{"formula": "gas-phase reaction ZnH(iPr) → Zn + C3H8", "xc": "CCSD(T)//PBE0-D3(BJ)", "remark": "not checked against measurements", "reaction enthalpy at 298 K [kJ mol⁻¹]": -43.2}
{"formula": "electron-impact ion-pair formation from gas-phase CHF2OCH3 producing CHF2O⁻ and CH3⁺", "case": "parent molecule: difluoromethyl methyl ether", "xc": "ωB97M-V//ωB97X-D3(BJ)", "remark": "not checked against measurements", "reaction threshold energy from thermochemistry at 0 K [eV]": 9.94}
{"formula": "amorphous indium gallium zinc oxide with an atomic ratio of In:Ga:Zn = 1:3:2", "case": "O atom (bonded to 1 In, 1 Ga and 1 Zn; 2.59 Å from the defect) at an O vacancy (charge 0; the missing O was bonded to 3 In and 1 Ga; nearest metals Ga at 1.7 Å, In at 2.2 Å, In at 2.5 Å, In at 2.6 Å and Zn at 3.1 Å)", "xc": "r2SCAN", "remark": "not checked against measurements; a learned potential made the glass; with the core hole its sign may differ", "O 1s binding energy shift in the initial-state approximation, relative to the O mean in the pristine film [eV]": 0.01, "change in the atom's initial-state O 1s binding energy on introducing the defect [eV]": 0.12}
{"formula": "α-cristobalite SiO2(101) surface with 4.9 single silanol groups per nm²", "case": "surface O atom (bonded to Si, and to Hf of the adsorbate; 0.4 Å below the adsorbate-free surface's top heavy atom) beside the adsorbed product of the step O-Hf(NEtMe)3* + H2O2 → O-Hf(NEtMe)2(OOH)* + HNEtMe (earlier: Hf(NEtMe)4 binds at O-H and loses NEtMe as HNEtMe), adsorbed at a surface density of 0.61 × 10¹⁴ per cm²", "xc": "r2SCAN+rVV10", "remark": "the product may have lower forms", "d(O–Si) [Å]": 1.59, "oxygen–hafnium bond distance to the adsorbate [Å]": 1.99}
{"formula": "InGaZnO4 with an amorphous structure", "case": "O atom (bonded to 2 In and 1 Ga; 3.59 Å from the defect) at interstitial H (charge -1; as a hydroxyl; nearest metals Zn at 2.3 Å, Zn at 2.5 Å, Ga at 2.6 Å, Zn at 2.6 Å and Ga at 2.7 Å)", "xc": "HSE06 on r2SCAN geometries", "remark": "such values missed their lab check; a learned potential made the glass; metals trap two of the electrons, and in HSE06 such forms are almost never as stable as charge +1", "NQCC C_Q for ¹⁷O [MHz]": 5.37}
{"formula": "amorphous indium gallium zinc oxide with an atomic ratio of In:Ga:Zn = 5:1:3", "case": "O atom (bonded to 3 In; 3.13 Å from the defect) at interstitial H (charge -1; as a hydroxyl; nearest metals In at 2.4 Å, In at 2.6 Å, In at 2.6 Å, Ga at 2.7 Å and In at 3.0 Å)", "xc": "r2SCAN", "remark": "not checked against measurements; a learned potential made the glass; the structure isn't a minimum in HSE06; it may ionize in a larger cell; metals trap two of the electrons, and in HSE06 such forms are almost never as stable as charge +1; without the cell's charged background, about 0.2 eV higher per unit of positive charge; with the core hole its sign may differ", "O 1s binding energy shift in the initial-state approximation, relative to the O mean in the pristine film [eV]": -0.29, "change in the atom's initial-state O 1s binding energy on introducing the defect [eV]": -0.25}
{"formula": "gas-phase dissociation CF3NF2⁻ (much stretched) → NF2CF2⁻ (rearranged) + F", "case": "parent molecule: pentafluoromethylamine", "xc": "ωB97M-V//ωB97X-D3(BJ)", "remark": "not checked against measurements", "0 K dissociation energy [eV]": 1.73}
{"formula": "Y–Ti co-doped polar o-phase HfO2 (Pca2_1) with Y on 6.25% and Ti on 3.12% of cation sites, compensated by vacancies on 1.56% of O sites", "case": "zero external stress, one Hf29Y2TiO63 SQS supercell, one domain, index 1 for the long axis and 3 for the polar axis, pointing along P relative to fluorite", "xc": "PBEsol", "remark": "not checked against measurements", "piezoelectric strain constant d33 [pm/V]": -1.6, "piezoelectric strain constant d31 [pm/V]": -2.7, "piezoelectric strain constant d32 [pm/V]": -1.8, "piezoelectric strain constant d15 [pm/V]": -2.0, "piezoelectric strain constant d24 [pm/V]": 8.7, "d33,f (clamped film, along c) [pm/V]": -3.06}
{"formula": "pair of neutral Ni and Tl atoms in vacuum", "case": "lowest-energy state found, with respect to the isolated atoms", "xc": "scalar-relativistic PBE0", "remark": "not checked against measurements", "interaction energy at a separation of 0.8 Å [eV]": 478.5, "interaction energy at a separation of 0.9 Å [eV]": 294.0}
{"formula": "wurtzite-structure ZnO", "case": "(0001)-oriented film at +1% biaxial strain, lowest unconstrained polarization-switching path found for 48 formula units", "xc": "r2SCAN+rVV10", "volume per cation at the transition state [Å^3]": 23.89, "lattice parameter ratio c/a of the transition-state structure": 1.596, "computed VBM–CBM gap (at the transition state) [eV]": 1.23}
{"formula": "wurtzite AlN", "sg": "P63mc", "case": "B on Al's site next to interstitial H, charge +1, Cs symmetry, local vibrational mode: the highest of 3, mainly a stretch of N-H", "xc": "r2SCAN", "fraction of the mode's kinetic energy localized on the defect's H atom": 0.94, "fraction of the mode's kinetic energy on one N atom 1.01 Å from the defect H atom": 0.06, "angle between the c axis and the displacement of the defect H atom [deg]": 74}
{"formula": "amorphous indium gallium zinc oxide with an atomic ratio of In:Ga:Zn = 1:3:6", "case": "O atom (neighbours Ga at 1.82 Å (which has 3 O), Zn at 1.88 Å (3 O), Zn at 1.90 Å (4 O); 2.79 Å from the defect) at an O vacancy (charge +1; the missing O was bonded to 2 Ga and 1 Zn; nearest metals Ga at 1.7 Å, Ga at 1.7 Å, Zn at 2.0 Å, Zn at 3.1 Å and Zn at 3.5 Å)", "xc": "r2SCAN", "remark": "a learned potential made the glass; this form is never the stable one in HSE06", "atomic s spin population ρ_s in the PAW sphere [electrons]": 0.007, "spin-up minus spin-down p occupancy of the atom's PAW sphere [electrons]": 0.048}